Simulation summary

bare Au(111), ordered monolayer of the carboxylic acid C12H24O2 (R-COOH → RCOO* + ½ H2, R = undecyl), 4.58 molecules per nm², 1 per cell
functional: r2SCAN+rVV10 on rev-vdW-DF2 geometries
remark: this kind of calculation missed its lab check; such changes were mostly too negative; without the herringbone reconstruction
change in work function on coating: -0.68 eV

bare β-Ga2O3(010), ordered monolayer of the carboxylic acid C19H38O2 (R-COOH → RCOO* + H*, R = octadecyl, H* on a surface anion), 1.46 molecules per nm², 1 per cell
functional: rev-vdW-DF2
remark: this kind of calculation missed its lab check; such changes were mostly too negative
change in work function on coating (the step in the vacuum level, with no band bending): -1.28 eV